First-principles data

When Mg0.5Zn0.5O (alloy) is measured, the band gap is 4.5 eV (film). According to HSE06@PBE, MgZnO2 in P3m1 (+1.5% (0001) biaxial strain, out-of-plane dimension fixed) has a theoretical bandgap of 3.4 eV.

At the LAK level, Li4ZrTiSi2O10 in P4mm (+1.2% (001) biaxial strain) shows a theoretical bandgap of 3.6 eV.

According to DFT-LDA, a 2D slab of Bi2Se3 has a theoretical bandgap of 0.8 eV.

At the GW (G₀W₀@LDA) level, PbSi2C3 in P3m1 shows a theoretical bandgap of 0.9 eV.

According to HSE06@PBE, rhombohedral perovskite KNbO3 (under uniaxial strain of +1% in the [0001] direction) has a theoretical bandgap of 4.3 eV.

At the GW (G₀W₀@PBE) level, ScInAlN3 in P3m1 (-0.5% biaxial strain in the (0001) plane) shows a theoretical bandgap of 2.8 eV.

According to r²SCAN, Cd2HgS2Se in P3m1 has a theoretical bandgap of 0.4 eV.

At the HSE06@PBE level, CsBiZr2O6 in P4/mmm shows a theoretical bandgap of 3.4 eV.

At the DFT-LDA level, Al3As2Sb in I-4m2 (+1% (001) biaxial strain) shows a theoretical bandgap of 1.2 eV.

According to revPBE+D3, In2Ga6Se5S3 in P3m1 (-0.75% biaxial strain in the (0001) plane) has a theoretical bandgap of 1.0 eV.

According to GGA-PBE, SnGeO4 in C2/m has a theoretical bandgap of 2.2 eV.

According to HSE, a 2D slab of VSe2 (+2% in-plane biaxial strain) (remark: doubtful: the run may have ended in a false, metastable or unconverged electronic or spin state) has a theoretical bandgap of 0.7 eV.

At the HSE06@PBE level, ZrHf2O6 in C222 shows a theoretical bandgap of 6.1 eV.

According to HSE06@PBE, Sr2HfSnO6 in P4/m has a theoretical bandgap of 5.0 eV.

According to AM05, CoNiSnSi in P4mm has a theoretical bandgap of 0.0 eV.

At the HSE06@PBE level, Ga7AlP8 in P-4m2 (+2.4% (001) biaxial strain, out-of-plane dimension fixed) shows a theoretical bandgap of 2.1 eV.